Calculated properties

## FeB-type ZrGe
r2SCAN results
shear modulus G: 76 GPa
Young's modulus E: 191 GPa

## Nb2Mn in I4/mcm
r2SCAN results
shear modulus G: 47 GPa
Young's modulus E: 128 GPa